Calculated properties

Within r2SCAN, Ti4Mo2Fe7 (R-3m) is found to have a magnetic moment of 0.84 μ_B/atom. Within r2SCAN+rVV10, TiVMoSe5 (P21/m, monoclinic) is found to have a magnetic moment of 0.00 μ_B/atom. ZnTiSb2O6 (Pc, monoclinic) was studied in r2SCAN+rVV10, where its magnetic moment equals 0.00 μ_B/atom. Zn2ZrS4 (P4122, tetragonal) was studied in r2SCAN+rVV10, where its magnetic moment equals 0.00 μ_B/atom. YHfSnN3 (P4/nmm, tetragonal) was studied in r2SCAN+rVV10, where its magnetic moment equals 0.00 μ_B/atom. Hg7BeSe8 (P-42m, tetragonal) was studied in r2SCAN+rVV10, where its magnetic moment equals 0.00 μ_B/atom. MnFeCo (I4mm, tetragonal) was studied in r2SCAN, where its magnetic moment equals 2.64 μ_B/atom. magnesium silicon arsenide (MgSiAs2) (P3m1, trigonal) was studied in r2SCAN+rVV10, where its magnetic moment equals 0.00 μ_B/atom.